α-cristobalite SiO2(101) with 4.9 single silanols per nm², band of the Si-O stretch of OH bonded to Si (mixed with the bend of OH bonded to Si; motion of the slab's own bonds; the lower in wavenumber of 2 such; one mode per cell) at the reacting site after the step O-H* + HfCp2Cl2 → O-Hf(C5H5)2Cl* + HCl, 1.6 nm² cell
functional: r²SCAN+rVV10
remark: such values missed their lab check in r2SCAN+rVV10; the product may have lower forms
harmonic frequency ω: 889 cm⁻¹

hydroxylated m-HfO2(001) with 7.6 bridging OH/nm², band of the O-H stretch of weakly hydrogen-bonded OH bonded to two Hf (one mode per cell) at the reacting site before the step O-H* + (O)2HfCl2* → (O)3HfCl* + HCl (earlier: HfCl4 binds at O-H and loses Cl as HCl, then the grafted group loses Cl as HCl to another O-H; one surface proton had also moved), 1.1 nm² surface cell
functional: GGA-PBEsol
remark: such values missed their lab check in r2SCAN+rVV10
harmonic frequency ω: 3610 cm⁻¹

β-Si3N4(0001) functionalized with NH2 at 6.0/nm² and NH at 6.0/nm², band of the symmetric C-H stretch of CH2 bonded to two C (mixed with the C-H stretch of CH2 bonded to two C; one mode per cell) at the reacting site after the step Ru(chd)(CO)3 → Ru(chd)(CO)2* + CO (chd = 1,3-cyclohexadiene), 1.5 nm² surface cell
functional: GGA-PBEsol
remark: such values missed their lab check in r2SCAN+rVV10; the product may have lower forms
harmonic frequency ω: 2909 cm⁻¹